Simulation summary

r²SCAN gives an H atom (of a hydroxyl; nearest O at 1.003 and 1.52 Å; its O has Ga at 1.83 Å (which has 4 O), Zn at 1.97 Å (4 O)) at interstitial H (charge -1; as a hydroxyl; nearest metals Zn at 2.4 Å, Ga at 2.5 Å, Ga at 2.5 Å, In at 2.7 Å and Zn at 3.2 Å) in InGaZnO4 in the amorphous phase (remark: such values missed their lab check, which had only other elements; a learned potential made the glass; metals trap two of the electrons, and in HSE06 such forms are almost never as stable as charge +1; includes a lasting rearrangement of the glass) a C_Q (e²qQ/h) of ²H of 0.181 MHz and a quadrupolar asymmetry of 0.05.